Crystal; Space group; System; Method; Result
YScSe3; R3c; -; DFT (r2SCAN); "ρ_calc 4.66 g/cm³; ΔE vs. competing phases 47 meV/atom; cohesive energy 5.19 eV atom⁻¹"
Hf12Ta5WSi12; No. 83; NSP calculation; DFT (r2SCAN); "ρ_calc 11.62 g/cm³; cohesive energy 6.83 eV atom⁻¹; DOS at the Fermi level 0.301 per eV per atom"
Ti5OsSi12O36; No. 5; -; r²SCANh; ρ_calc 3.57 g/cm³
U3Ni3Sb4; No. 220; -; DFT-PBEsol; "ρ_calc 11.55 g/cm³; DOS at the Fermi level 2.29 per eV per atom"
Ti2MoBe; No. 123; -; DFT (r2SCAN); "ρ_calc 5.77 g/cm³; ΔE vs. competing phases 61 meV/atom; cohesive energy 4.80 eV atom⁻¹; DOS at the Fermi level 0.95 per eV per atom"
Hg2Ga2S5; No. 5; -; DFT (r2SCAN); "ρ_calc 5.48 g/cm³; ΔE vs. competing phases 15 meV/atom; cohesive energy 2.92 eV atom⁻¹"
Ni2AsTe2; No. 194; -; DFT (r2SCAN); "ρ_calc 7.07 g/cm³; ΔE vs. competing phases 1 meV/atom; cohesive energy 3.60 eV atom⁻¹; DOS at the Fermi level 0.54 per eV per atom"
Ra3Hf8N12; No. 164; -; DFT (r2SCAN); "ρ_calc 10.93 g/cm³; ΔE vs. competing phases 56 meV/atom; cohesive energy 6.52 eV atom⁻¹; DOS at the Fermi level 0.16 per eV per atom"
HgUO4; No. 14; -; DFT (r2SCAN); "ρ_calc 9.28 g/cm³; cohesive energy 5.18 eV atom⁻¹"
MoIr2; No. 11; -; DFT (r2SCAN); "ρ_calc 18.35 g/cm³; ΔE vs. competing phases -11 meV/atom; cohesive energy 6.99 eV atom⁻¹; DOS at the Fermi level 0.51 per eV per atom"
Ba4NiO6; No. 167; -; r²SCAN+rVV10; "ρ_calc 6.39 g/cm³; ΔE vs. competing phases 52 meV/atom; cohesive energy 5.20 eV atom⁻¹"
KSc3Zr2S6; No. 164; -; DFT (r2SCAN); "ρ_calc 3.93 g/cm³; ΔE vs. competing phases 101 meV/atom; cohesive energy 5.41 eV atom⁻¹; DOS at the Fermi level 0.40 per eV per atom"
ZnV7O16; No. 81; -; r²SCAN+U; "ρ_calc 3.46 g/cm³; ΔE vs. competing phases 67 meV/atom"
Ca4Y6ZnGe6; No. 162; -; DFT (r2SCAN); "ρ_calc 4.65 g/cm³; cohesive energy 4.20 eV atom⁻¹; DOS at the Fermi level 0.119 per eV per atom"
BiGaO3; No. 167; -; DFT (r2SCAN); "ρ_calc 9.36 g/cm³; ΔE vs. competing phases 105 meV/atom; cohesive energy 4.33 eV atom⁻¹"
BaMg3GeBiI; No. 164; -; r²SCAN+rVV10; "ρ_calc 4.65 g/cm³; ΔE vs. competing phases 56 meV/atom; cohesive energy 3.07 eV atom⁻¹"